Calculated properties

Q: What does rVV10 give for MgBe3C8 (space group Immm, no. 71)?
A: The ΔHf is 0.59 eV/atom.

Task: estimate the r2SCAN+D3(BJ) result for CuAgGe4P6 (space group Cm, no. 8).
Answer: ΔHf -0.06 eV/atom

Task: estimate the r²SCAN result for MgNi2Ga (space group P63/mmc, no. 194).
Answer: ΔHf -0.27 eV/atom

Q: What does LDA give for CaMg3SnN4 (space group Cm, no. 8) (remark: doubtful: it includes the strain energy of another functional's geometry)?
A: The ΔHf is -0.84 eV/atom.

Q: What does r²SCAN give for MgSc2In (space group P4/mmm, no. 123)?
A: The ΔHf is -0.37 eV/atom.

Task: estimate the r²SCAN result for Li2Al2SSe3 (space group C2, no. 5).
Answer: ΔHf -1.32 eV/atom

Q: What does PBEsol give for Zr8AgAuGa2 (space group P422, no. 89)?
A: The ΔHf is -0.35 eV/atom.

Task: estimate the mBEEF result for Sc2HfRu3Si3 (space group Amm2, no. 38).
Answer: ΔHf -0.93 eV/atom